r²SCAN gives a (0 0 1)-oriented surface of ordered TiGe1.5Si0.5 (Pmma, orthorhombic) (Ge-terminated, with Ti, pattern: 2 of 2 that end so beneath) an outward shift δz of outer Ge atoms with respect to mid-slab of -0.07 Å.